Calculated properties

formula & space group & case & theory & remark & net unpaired spin inside the atomic Voronoi polyhedron [electrons] \\
\hline
4H-SiC & P63mc & Tc on Si's site, 4H polytype, charge +1, spin 1, on the quasi-cubic site of Si, about C3v symmetry, nucleus: Si with 4 C at 1.88 to 1.90 Å, 3.15 Å from the atom with the most spin, mean of 9 alike & PBEsol on HSE06 geometries & - & 0.022 \\
m-HfO2 & - & complex of nitrogen incorporated on the oxygen sublattice and titanium incorporated on the hafnium sublattice, charge 0, spin 1/2, on the O site with 3 Hf at a mean 2.08 Å, about C1 symmetry, nucleus: Ti with 6 O at 1.87 to 2.29 Å and 1 N at 1.95 Å, part of the defect, 1.95 Å from the atom with the most spin & DD-PBE0 on HSE06 geometries & this charge is never the stable one & -0.026 \\